{"formula": "adsorbed Si2Cl6 on clean In0.5Ga0.5As(110)", "case": "coverage 0.69 per nm², reacted: split into Si2Cl5 (on As) and Cl (on Ga), 1 Si-Cl bond opened", "xc": "r²SCAN+rVV10", "remark": "this method missed its lab check; the alloy is an ordered stand-in; other products may be lower", "E_ads for reactive adsorption from the gas phase (negative if exothermic) [eV]": -1.45}
{"formula": "amorphous oxide of Ga and Zn in the atomic ratio 5:1", "case": "O atom (bonded to 3 Ga; 3.57 Å from the defect) at interstitial H (charge -1; as a hydroxyl; nearest metals Ga at 2.5 Å, Zn at 2.5 Å, Ga at 2.6 Å, Ga at 2.7 Å and Ga at 2.9 Å)", "xc": "HSE06 on r²SCAN geometries", "remark": "such values missed their lab check; a learned potential made the glass; metals trap two of the electrons", "nuclear quadrupole coupling constant C_Q of ¹⁷O [MHz]": 6.32}
{"formula": "substitutional F at the O site in a-InGaZnO with In:Ga:Zn = 1:3:2", "case": "on the oxygen site formerly bound to gallium at 1.85 Å, indium at 2.06 and 2.12 Å and zinc at 2.47 Å, Fermi energy at the conduction band edge, with respect to ½F2 and ½O2", "xc": "DFT (r2SCAN)", "remark": "a learned potential made the glass; not checked against measurements; one site in one model; it settled at another place or with other bonds", "defect formation energy, q = +1 [eV]": -1.19}
{"formula": "H-terminated diamond(111) (one H per surface C atom)", "case": "band of the C-H stretch of CH bonded to three C (the lower in wavenumber of 2 such; one mode per cell) at the reacting site after the step C-H* + Hf(NMe2)4 → C-Hf(NMe2)3* + HNMe2, in-plane cell area of 0.9 nm²", "xc": "rev-vdW-DF2", "remark": "the product may have lower forms", "average length of the stretching bonds [angstrom]": 1.121}
{"formula": "Ge", "case": "substitutional iridium atom, defect charge -1, concentration 1e20 cm⁻³, carrier-phonon scattering not included", "xc": "r²SCAN + T-matrix and Boltzmann transport", "remark": "this method missed its lab check on dopants that give free carriers; rough, as its electronic state depends on the k-points", "average defect scattering rate of 0.5 THz phonons from mass contrast alone [ns⁻¹]": 0.032, "average defect scattering rate of 1 THz phonons from mass contrast alone [ns⁻¹]": 0.74, "average defect scattering rate of 1.5 THz phonons from mass contrast alone [ns⁻¹]": 10, "average defect scattering rate of 2 THz phonons from mass contrast alone [ns⁻¹]": 63, "average defect scattering rate of 3 THz phonons from mass contrast alone [ns⁻¹]": 23, "average defect scattering rate of 4 THz phonons from mass contrast alone [ns⁻¹]": 9.4}
{"formula": "IrAl", "sg": "Pm-3m", "case": "Bi migration by the vacancy mechanism, on Al's site, paired with a vacancy of Al", "xc": "PBEsol on r²SCAN geometries", "remark": "the same calculation in r2SCAN missed its lab check; an upper bound", "diffusion activation energy at constant vacancy concentration [eV]": 1.37}
{"formula": "amorphous oxide of In and Ga in the atomic ratio 2:1", "case": "O atom (bonded to 4 In; 3.89 Å from the defect) at an O vacancy holding one H (charge -1; as H on metal; the missing O was bonded to 2 In and 1 Ga; nearest metals In at 1.9 Å, In at 2.0 Å, Ga at 2.8 Å, In at 3.4 Å and In at 3.4 Å)", "xc": "DFT (r2SCAN)", "remark": "such values missed their lab check; a learned potential made the glass; it may ionize in a larger cell; metals trap two of the electrons, and in HSE06 such forms are almost never as stable as charge +1; includes a lasting rearrangement of the glass", "nuclear quadrupole coupling constant C_Q of ¹⁷O [MHz]": -1.93, "EFG tensor asymmetry": 0.33}
{"formula": "interstitial H near the HfO2/Si(001) interface", "case": "0.1 Å into the amorphous HfO2 from interface 2, the lower (001) face of Si against HfO2, bonded to 1 O at charge +1, bonded to 1 H at charge -1", "xc": "hybrid DFT (HSE06)", "remark": "one site in one model; a metastable level; its rebonding leaves an atom further out short of a bond; the defect moves or rebonds away from this site; its depth differs with its charge; this method missed its lab check; includes rebonding", "ΔQ (0/-1) [amu^½ Å]": 10.0}
{"formula": "amorphous InGaZnO_x (In/Ga/Zn molar ratio 3/1/1)", "case": "O atom (bonded to 1 In, 1 Ga and 1 Zn; 3.58 Å from the defect) at an O vacancy (charge 0; the missing O was bonded to 4 In; nearest metals In at 1.9 Å, In at 2.3 Å, In at 2.6 Å, In at 2.6 Å and In at 2.8 Å)", "xc": "DFT (r2SCAN)", "remark": "not checked against measurements; a learned potential made the glass; it may ionize in a larger cell; with the core hole its sign may differ", "initial-state O 1s core-level binding energy shift relative to the O average in the defect-free film [eV]": 0.02, "initial-state O 1s core-level binding energy shift relative to the same atom in the defect-free structure [eV]": -0.15}
{"formula": "loss of NH2 from Mo((CH3)3CN)2(NH2)* to give Mo((CH3)3CN)2* + NH2* on Mo/N-terminated β-Mo2N(001)", "xc": "rev-vdW-DF2", "remark": "this method puts whole depositions too far uphill; the program warned about an electronic state", "reaction energy with each species adsorbed separately [eV]": -0.19}
{"formula": "reaction SiH3Cl* → SiH2Cl* + H* on Si-terminated tetragonal MoSi2(112) precovered with 1.8 C6H6 per nm²", "case": "in-plane cell area 1.65 nm²", "xc": "optB88-vdW//rev-vdW-DF2", "remark": "the same calculation in rev-vdW-DF2 missed its lab check on clean surfaces' barriers; an adsorbed state may be short-lived; DFT didn't follow the whole path", "reverse activation barrier from the separately adsorbed products [eV]": 1.13}
{"formula": "amorphous InGaZnO_x (In/Ga/Zn molar ratio 1/1/4)", "case": "O atom (neighbours Ga at 1.83 Å (which has 4 O), Zn at 1.93 Å (4 O), Zn at 1.94 Å (4 O)), undefected host, quenched structure no. 5", "xc": "LAK ΔSCF on r²SCAN geometries", "remark": "not checked against measurements; a learned potential made the glass", "O 1s core-level binding energy shift relative to the O average in the defect-free film [eV]": -0.16}
{"formula": "AlAu", "sg": "P2_1/m, No. 11", "case": "vacancy on the aluminum sublattice neighboring interstitial nitrogen, vacancy on the 2e Al site whose nearest neighbor is Au at 2.59 Å, in a hole beside the vacant site, cell with β = 92°", "xc": "PBEsol + defect scattering theory", "remark": "not checked against measurements; only metastable, as the same atoms are lower as a pair", "Tr(Δρ_0)/(3c) (c → 0) [μΩ cm per at.%]": 32.3}
{"formula": "elementary step IrCl* → Ir* + Cl* on Ir(111) in the presence of 3.9 preadsorbed N* per nm²", "case": "in-plane cell area 1.03 nm²", "xc": "r²SCAN+rVV10//rev-vdW-DF2", "remark": "the same calculation in rev-vdW-DF2 missed its lab check on clean surfaces' barriers", "activation barrier relative to the adsorbed reactant [eV]": 1.39, "reverse activation barrier from the separately adsorbed products [eV]": 0.37, "transition-state destabilization relative to the clean surface, both energies referenced to the gas (positive = less stable) [eV]": 0.89}
{"formula": "ferroelectric Ta2Bi2SrO9", "case": "interstitial chromium", "xc": "hybrid DFT (HSE06)", "d_min(Cr–O), q = +6 [angstrom]": 1.61, "d_min(Cr–O), q = +5 [angstrom]": 1.61, "d_min(Cr–O), q = +4 [angstrom]": 1.72, "d_min(Cr–O), q = +3 [angstrom]": 1.87, "d_min(Cr–O), q = +2 [angstrom]": 1.93, "d_min(Cr–O), q = +1 [angstrom]": 1.95}
{"formula": "the aqueous oxidation of the Ge-Si bond of Ge(SiH3)(OH)2-SiH3 (a cluster model of SiGe) by H2O2 with H3O⁺", "case": "3 further explicit waters, etchant at 1 mol/L, its parts already together, multistep oxidation", "xc": "ωB97M-V/SMD//B3LYP-D4", "remark": "this method missed its lab check", "Gibbs energy of the third transition state relative to the separated reactants (2 Ge-O bonds form, O-O breaks and 2 H transfers, 25 °C) [kJ/mol]": 54.9}